Simulation summary

* tetragonal NbTiGe (space group I4/mmm, No. 139): DFT (r2SCAN) (remark: without LO-TO splitting) highest zone-center phonon 309 cm⁻¹
* LaYGaGe (space group Amm2): hybrid DFT (HSE06) (remark: without LO-TO splitting) highest zone-center phonon 197 cm⁻¹